When a hydrogen interstitial in LaPdIn intermetallic in P-62m, hexagonal is calculated with r²SCAN, the binding energy for single-H insertion is 0.34 eV, the lattice volume expansion due to a single hydrogen interstitial is 3.0 Å³ and the change in total magnetic moment of the cell on adding one H atom is 0.00 Bohr magnetons.